Zr3CN (R3c, no. 161), biaxially strained by +2.4% in the (0001) plane by PET-OMat-S (machine-learned potential) => strain energy 17.68 meV/atom, mean biaxial stress (tension positive) 7.793 GPa